DFT results

According to r2SCAN+rVV10, orthorhombic CoAsS(100) grown on hexagonal WSe₂(0001), lattice match 2 has a W_sep of 0.367 J/m^2, a shortest nearest-neighbour distance across the interface of 3.33 Å and an interface dipole (ID) of 0.137 eV.
According to r2SCAN+rVV10, hexagonal Ti₅Si₃(10-10) grown on hexagonal Ti(0001) has a W_sep of 4.38 J/m^2, a shortest nearest-neighbour distance across the interface of 2.54 Å and a contact potential difference of -0.902 eV.
At the r2SCAN+rVV10 level, tetragonal TaRu(111) grown on orthorhombic BiGaO₃(001) (remark: this method failed a lab check: work of separation) shows a W_sep of 2.24 J/m^2.
At the r2SCAN+rVV10 with HSE06 band edges level, monoclinic SrBiO₃(010) covered by orthorhombic SiSe₂(010) shows a valence band discontinuity ΔE_v (positive if higher in SiSe₂) of -1.13 eV and a conduction band discontinuity ΔE_c (positive if higher in SiSe₂) of 0.432 eV.
According to r2SCAN+rVV10, Pa-3 PdAs2(100) on Fm-3m CaSe(100) has a shortest nearest-neighbour distance across the interface of 3.01 Å and an interface dipole (ID) of 0.720 eV.
At the r2SCAN+rVV10 with HSE06 band edges level, a ZrSe₂/PtSeS heterobilayer shows a conduction band discontinuity ΔE_c (positive if higher in ZrSe₂) of -0.324 eV.
According to r2SCAN+rVV10, tetragonal InGaP₂(100) [zincblende (110)] grown on rhombohedral KNdS₂(10-14) has a W_sep of 0.685 J/m^2, a shortest nearest-neighbour distance across the interface of 2.67 Å and an interface dipole (ID) of 1.52 eV.
At the r2SCAN+rVV10 level, trigonal CaZn₂P₂(0001) grown on cubic Si(110), lattice match 4 shows a W_sep of 1.14 J/m^2, a shortest nearest-neighbour distance across the interface of 2.31 Å and an interface dipole (ID) of -0.620 eV.
At the r2SCAN+rVV10 with HSE06 band edges level, a MoTeSe/MoSe₂ heterobilayer shows a conduction band discontinuity ΔE_c (positive if higher in MoTeSe) of -0.333 eV.
At the r2SCAN+rVV10 level, cubic BaZrO₃(110) grown on tetragonal Th₂N₂Te(103) shows a W_sep of 1.66 J/m^2, a shortest nearest-neighbour distance across the interface of 2.16 Å and an interface dipole (ID) of -0.219 eV.
According to r2SCAN+rVV10 with HSE06 band edges, ScOBr on ZrNI (remark: this method failed a lab check: barrier for holes) has a valence band discontinuity ΔE_v (positive if higher in ZrNI) of 2.74 eV.
According to r2SCAN+rVV10 with HSE06 band edges, cubic SrTiO₃(100) covered by tetragonal SrHCl(001) has a valence band discontinuity ΔE_v (positive if higher in SrHCl) of -0.564 eV and a conduction band discontinuity ΔE_c (positive if higher in SrHCl) of 1.14 eV.
According to r2SCAN+rVV10 with HSE06 band edges, 1L-PtTe₂ in contact with NbS₂ (remark: this method failed a lab check: a barrier's change between two contacts, against spectra) has an n-type Schottky barrier height of 0.999 eV and a p-type Schottky barrier height of -0.348 eV.
At the r2SCAN+rVV10 level, tetragonal MgGeAs₂(100) grown on hexagonal SrIn₂P₂(0001) shows a W_sep of 1.29 J/m^2, a shortest nearest-neighbour distance across the interface of 2.60 Å and an interface dipole (ID) of -0.173 eV.
According to r2SCAN+rVV10, rhombohedral Ag₃AsS₃(11-20) grown on cubic PbS(100) has a W_sep of 0.539 J/m^2, a shortest nearest-neighbour distance across the interface of 2.46 Å and an interface dipole (ID) of 0.606 eV.
According to r2SCAN meta-GGA, V in the Cu matrix has a stacking-fault energy slope of 0.309 mJ/m² per at.%, a SFE of the pure metal of 51.1 mJ/m² and a solute-induced volume change ΔV per solute atom of 3.91 Å^3.
According to r2SCAN+rVV10, cubic Al(100) grown on tetragonal Zr₃Ge(100) has a W_sep of 3.17 J/m^2, a shortest nearest-neighbour distance across the interface of 2.60 Å and a contact potential difference of 0.779 eV.
According to r2SCAN+rVV10 with HSE06 band edges, tetragonal AgInSe₂(103) covered by tetragonal CaHBr(001) has a valence band discontinuity ΔE_v (positive if higher in CaHBr) of -1.24 eV and a conduction band discontinuity ΔE_c (positive if higher in CaHBr) of 3.03 eV.
At the r2SCAN+rVV10 level, P63/mmc AuSn(10-10) on Cmcm HfTe5(010) shows a W_sep of 0.288 J/m^2, a shortest nearest-neighbour distance across the interface of 2.92 Å and a contact potential difference of -0.172 eV.
According to r2SCAN+rVV10 with HSE06 band edges, Rh(111) on AlF3(10−10) (rhombohedral trifluoride structure) has an n-type Schottky barrier height of 2.96 eV.
At the r2SCAN+rVV10 level, cubic Ti₃AlN(110) grown on tetragonal MnF₂(100) shows a shortest nearest-neighbour distance across the interface of 1.98 Å and an interface dipole (ID) of -0.954 eV.
According to r2SCAN+rVV10 with HSE06 band edges, orthorhombic CaSnO₃(010) covered by cubic BN(100) has a valence band discontinuity ΔE_v (positive if higher in BN) of 2.08 eV and a conduction band discontinuity ΔE_c (positive if higher in BN) of 3.67 eV.
At the r2SCAN+rVV10 with HSE06 band edges level, cubic GaAs(111)A covered by trigonal BaMg₂Sb₂(0001), lattice match 2 shows a valence band discontinuity ΔE_v (positive if higher in BaMg₂Sb₂) of -0.0570 eV and a conduction band discontinuity ΔE_c (positive if higher in BaMg₂Sb₂) of -0.197 eV.
According to r2SCAN+rVV10 with HSE06 band edges, SiO₂(001) (I-42d) covered by tetragonal Ga₂AsP(001) [zincblende (100)] has a valence band discontinuity ΔE_v (positive if higher in Ga₂AsP) of 4.10 eV and a conduction band discontinuity ΔE_c (positive if higher in Ga₂AsP) of -1.96 eV.
According to r2SCAN+rVV10, monoclinic NdPO₄(001) grown on tetragonal HfGeO₄(112) has a W_sep of 1.87 J/m^2, a shortest nearest-neighbour distance across the interface of 1.92 Å and an interface dipole (ID) of -0.571 eV.
According to r2SCAN+rVV10 with HSE06 band edges, orthorhombic SiS₂(010) covered by cubic GaSb(110) has a valence band discontinuity ΔE_v (positive if higher in GaSb) of 2.43 eV and a conduction band discontinuity ΔE_c (positive if higher in GaSb) of -0.837 eV.
According to r2SCAN+rVV10, cubic Al(100) grown on orthorhombic CaH₂(011), lattice match 3 (remark: this method failed a lab check: work of separation) has a W_sep of 0.844 J/m^2.
At the r2SCAN+rVV10 level, Fm-3m LaTe(100) on Pnma Pd3B(001) shows a W_sep of 2.11 J/m^2, a shortest nearest-neighbour distance across the interface of 2.64 Å and a contact potential difference of -2.16 eV.
According to r2SCAN meta-GGA, half-Heusler ScNiSb has a compression modulus of 113 GPa.
According to r2SCAN+rVV10, rhombohedral LaCuO₃(10-14) grown on tetragonal Hf₃Te₂(001) has a W_sep of 1.24 J/m^2, a shortest nearest-neighbour distance across the interface of 1.97 Å and a contact potential difference of 2.02 eV.
According to r2SCAN+rVV10 with HSE06 band edges, cubic SrTiO₃(100) covered by orthorhombic Cs₂S(001) has a valence band discontinuity ΔE_v (positive if higher in Cs₂S) of 2.13 eV and a conduction band discontinuity ΔE_c (positive if higher in Cs₂S) of 2.01 eV.
According to r2SCAN+rVV10 with HSE06 band edges, Pnma LaLuO3(100) on R-3m NaHoS2(10-14) (remark: 4f levels left out) has a valence band discontinuity ΔE_v (positive if higher in LaLuO₃) of -1.34 eV and a conduction band discontinuity ΔE_c (positive if higher in LaLuO₃) of 2.11 eV.